We ran r2SCAN+SOC on a Se-for-As substitution (site 2 of 2) in In₇As₂Sb₅ in P1, no. 1 (1 of 4 replaced) (remark: doubtful: it includes the strain energy of another functional's geometry) and found that its substitution energy is -0.09 eV.

When a Hf-for-Ti substitution in ZrTiCu in P4/nmm, no. 129 (1 of 8 replaced) is calculated with DFT-r2SCAN, the substitution energy is 0.00 eV.

We ran DFT-r2SCAN on a Br-for-Cl substitution (site 2 of 3) in beta-Y₂NCl₃ (1 of 18 replaced) and found that its substitution energy is 0.57 eV.

We ran PET-OMAD-S (machine-learned potential) on a P-for-C substitution in Ta₂CSeTe in P3m1, no. 156 (1 of 7 replaced) (remark: doubtful: it includes the strain energy of another functional's geometry) and found that its substitution energy is 0.13 eV.

When a Re-for-Pt substitution in Pt₃In₂ in P6₃/mmc, no. 194 (1 of 24 replaced) is calculated with r2SCAN+rVV10, the substitution energy is 2.91 eV.

We ran DFT-PBEsol on a Mg-for-Tl substitution in TlCuPSe₃ in P2₁/c, no. 14 (1 of 8 replaced) and found that its substitution energy is 0.54 eV.

We ran r2SCAN+SOC on an Ir-for-Ag substitution in L12 Pt₃Ag in Pm3̄m, no. 221 (1 of 8 replaced) and found that its substitution energy is 0.07 eV.

We ran DFT-PBEsol on a C-for-N substitution in ZnAlNO in Pca2₁, no. 29 (1 of 8 replaced) and found that its substitution energy is 4.72 eV.

When a Cu-for-Pd substitution (4-fold site) in Pd₃Te₄ in I4₁/amd, no. 141 (1 of 12 replaced) is calculated with DFT-r2SCAN, the substitution energy is 0.57 eV.

We ran MS1 on a Si-for-Al substitution (10-fold site) in NiAl₅ in I4/mcm, no. 140 (1 of 40 replaced) (remark: doubtful: it includes the strain energy of another functional's geometry) and found that its substitution energy is 0.66 eV.

We ran vdW-DF-cx on Ge substituting for Sn in antiperovskite Ca3SnO in Pm-3m (1 in 8) and found that its substitution energy is 0.33 eV.

We ran DFT-HSE06 on Zn substituting for Ga in Cu2Ga2S3Te in C2 (1 in 8) (remark: doubtful: it includes the strain energy of another functional's geometry) and found that its substitution energy is 0.75 eV.

We ran DFT-HSE06 on F substituting for O (site 1 of 4) in MgSiO3 in Imm2 (1 in 18) (remark: doubtful: it includes the strain energy of another functional's geometry) and found that its substitution energy is 3.33 eV.

We ran r2SCAN+rVV10+SOC on an Ag-for-Ti substitution in TiNbCo₄Al₂ in P4̄m2, no. 115 (1 of 4 replaced) (remark: doubtful) and found that its substitution energy is 1.52 eV.

We ran OFR2 on a P-for-S substitution (site 2 of 2) in Pt₃S₂Se₂Te₂ in P3m1, no. 156 (1 of 8 replaced) (remark: doubtful: it includes the strain energy of another functional's geometry) and found that its substitution energy is 0.03 eV.

When an In-for-vanadium substitution in zircon-type LuVO₄ (1 of 6 replaced) is calculated with DFT-r2SCAN, the substitution energy is 9.82 eV.

We ran DFT-PBEsol on a P-for-N substitution (site 2 of 2) in Hf₄InN₃ in P6₃/mmc, no. 194 (1 of 18 replaced) and found that its substitution energy is 2.72 eV.

When Hg substituting for In (site 2 of 3) in In5AlP6 in Pmm2 (1 in 10) is calculated with DFT-PBEsol, the substitution energy is 1.36 eV.

When an As-for-Ga substitution in spinel ZnGa₂O₄ in Fd3̄m, no. 227 (1 of 8 replaced) is calculated with DFT-PBEsol, the substitution energy is 3.37 eV.

We ran DFT-HSE06 on a Cd-for-Ga substitution (site 1 of 3) in In₃Ga₃As₂Sb₄ in Pmm2, no. 25 (1 of 6 replaced) (remark: doubtful: it includes the strain energy of another functional's geometry) and found that its substitution energy is 0.82 eV.

We ran DFT-HSE06 on an In-for-Mg substitution in double perovskite MgLa₂GeO₆ (1 of 4 replaced) (remark: doubtful: it includes the strain energy of another functional's geometry) and found that its substitution energy is 6.41 eV.

When a Ge-for-Si substitution in Sc₆SiS₅ in C2/m, no. 12 (1 of 4 replaced) is calculated with DFT-r2SCAN, the substitution energy is -0.26 eV.

When a Hf-for-Lu substitution in LuCuPbSe₃ in Cmcm, no. 63 (1 of 6 replaced) is calculated with PET-OMat-S (machine-learned potential), the substitution energy is 1.47 eV.

We ran DFT-HSE06 on a Si-for-Sb substitution in K₄Cu₂SbBi in Amm2, no. 38 (1 of 4 replaced) (remark: doubtful: it includes the strain energy of another functional's geometry) and found that its substitution energy is 2.33 eV.